PBE gives O3-ScNaO2 (-1% biaxial strain parallel to (0001)) an average electron effective mass of 1.11 m0. PBEsol predicts that InNaO2 (space group R-3m, no. 166) ([0001] axis strained uniaxially by -1.5%) has an average electron effective mass of 0.27 m0. LDA predicts that stishovite (SiO2) (at 2 GPa) has an average electron effective mass of 0.47 m0. As measured, SiO2 (amorphous) has an electron mass of 0.5 m_e (film, tunnelling effective mass, thermally grown thin oxide, Fowler-Nordheim tunnelling). PBEsol predicts that Ca2PI (space group R-3m, no. 166) (-2.4% biaxial strain parallel to (11-20)) (remark: doubtful) has an average electron effective mass of 0.41 m0.